Calculated properties

With r²SCAN, we obtain for the (001) surface of TiGa2 [I41/amd] (6.0 Å film) (remark: doubtful) an electronic density of states near the Fermi level (within about 0.2 eV) of 0.456 states/eV per atom.
Calculations on Sb substituting for W in WGe2 [I4/mmm] (1 in 9) with HSE06 yield an electronic density of states near the Fermi level (within about 0.4 eV) of 0.233 states/eV per atom.
Calculations on the (001) surface of Mg4YPt2 [#136] (film 8.9 angstroms in thickness) with r²SCAN yield an E_surf of 1.13 J m-2.
With LDA, we obtain for a chlorine-on-tellurium substitution (site 1 of 2) in Y6GeTe3Se2 [#12] (substitution level 1/9) an electronic density of states near the Fermi level (within about 0.4 eV) of 0.430 states/eV per atom.
In the lab, undoped TiO2 (phase not stated) shows a band gap of 3.2 eV (bulk). Calculations on a selenium-on-titanium substitution in ramsdellite titanium dioxide [#62] (substitution level 1/8) with HSE06 yield a computed max. energy gap near EF of 3.212 eV and a computed highest occupied to lowest unoccupied eigenvalue gap of 3.212 eV.
Calculations on the (010) surface of K2HSBr [#11] (film 14.4 angstroms in thickness) with r²SCAN yield an electron affinity χ of 1.32 eV.
Calculations on a manganese-on-platinum substitution in NaPt3O4 [#223] (substitution level 1/12) with BEEF-vdW yield an electronic density of states near the Fermi level (within about 0.4 eV) of 0.257 states/eV per atom, a spin polarization near the Fermi level of 14.81 %, a total spin moment per cell of 3.694 μB and a largest local magnetic moment (spin contribution) of 3.449 μB.
With PBEsol, we obtain for Mn substituting for Ti (site 1 of 2) in CrTiHfN3 [Cm] (1 in 6) an electronic density of states near the Fermi level (within about 0.4 eV) of 0.396 states/eV per atom, a spin polarization near the Fermi level of -15.52 %, a total spin moment per cell of 13.94 μB and a largest local magnetic moment (spin contribution) of 2.614 μB.
With HSE06@PBE, we obtain for a 2D sheet of InGaSe2 [#156] (thickness of 2 layers) a computed E_gap of 1.75 eV.
Calculations on the (100) surface of CrCu8 [#139] (film 7.6 angstroms in thickness) with HISS yield a computed E_gap of 0.00 eV.
With PBEsol, we obtain for the (100) surface of BaSbO2Cl [#63] (film 8.7 angstroms in thickness) an E_surf of 0.74 J m-2.
With PBEsol, we obtain for a chromium-on-nickel substitution in Na2NiO2 [#36] (substitution level 1/6) a total spin moment per cell of 4 μB and a largest local magnetic moment (spin contribution) of 2.878 μB.